Q: What does r2SCAN give for MgMoF6 (R-3)?
A: The spin polarization P close to the Fermi level is 100 % and the maximum spin magnetic moment on a single atom is 1.752 μB.

Q: What does r2SCAN give for Nb substituting for In in Ni3In (P63/mmc) (1 in 6) (remark: doubtful: the average over energy may be far from the value at the Fermi level itself, and can even change the other way)?
A: The spin polarization P close to the Fermi level is -16.02 %.